Simulation summary

[HSE06] H interstitial near the a-Al2O3/β-Ga2O3(-201) interface, 4.2 Å inside a-Al2O3 from interface 2, coordinated by 1 O (q = +1) or 2 Al (q = -1) (remark: one site in one model; one charge is only metastable; this method missed its lab check): (+1/0) charge transition level above the VBM of β-Ga2O3 = 6.47 eV, transition level below conduction band of β-Ga2O3 (+1/0) = -2.28 eV, trap energy ET − EV for the +1/0 transition, with respect to the a-Al2O3 valence band = 5.76 eV, E_CBM(a-Al2O3) − ε(+1/0) = -0.32 eV